At the TASK level, O interstitial near the amorphous Al2O3/amorphous SiO2 interface (depth of 0.9 Å in amorphous Al2O3 from interface 2, 4 Al neighbor(s) in charge state +2, 4 Al neighbor(s) in charge state -2) (remark: one site in one model; the glass itself may hold the carrier; the defect moves or rebonds away from this site; the same calculation in HSE06 missed its lab check) shows a (0/-2) charge transition level above the a-Al2O3 VBM of 0.47 eV.